We ran DFT (PBEsol) on SrMgO2 (P4/nmm) and found that its lowest zone-center optical phonon frequency (negative if imaginary) is 66.12 cm-1, its mean clamped-ion dielectric constant is 3.666, its directionally averaged long-wavelength refractive index is 1.915 and its double refraction (ne − no) is 0.072.

We ran HSE06 hybrid DFT on Nb2Ru5Ir (Amm2) and found that its computed electronic band gap is 0.0 eV.

We ran rVV10 on Hf3ZrS8 (P-3m1) and found that its average volume per atom is 23 Å^3/atom.

We ran HSE06 hybrid DFT on NaAlBiH (P63mc) and found that its formation energy per atom is -0.2 eV atom⁻¹.